PET-OMAD-S (machine-learned potential) run on Cd4ZnHgS6 in Cm, #8 finished: bulk modulus B = 62 GPa
DFT (LDA) run on lead(II) sulfide in P6_3/mmc, #194 finished: bulk modulus B = 62 GPa [measured: PbS (Fm-3m): bulk modulus = 62.2 GPa (300 K)]
PET-OMAD-S (machine-learned potential) run on Tl7InTe4 in P3m1 finished: bulk modulus B = 22 GPa
DFT (PBEsol) run on Ti5TaRu6 in Immm, #71 finished: bulk modulus B = 242 GPa
MACE-MPA-0 (machine-learned potential) run on Nb8Zn2C4AsP in Imm2, #44 finished: bulk modulus B = 176 GPa
DFT (PBEsol) run on CuIn2Sb2 in P2_1/c, #14 finished: bulk modulus B = 57 GPa
DFT (r2SCAN) run on LaSn in P2_1/m, #11 finished: bulk modulus B = 59 GPa
DFT (PBEsol) run on Mg2Si3O8 in C2/m finished: bulk modulus B = 184 GPa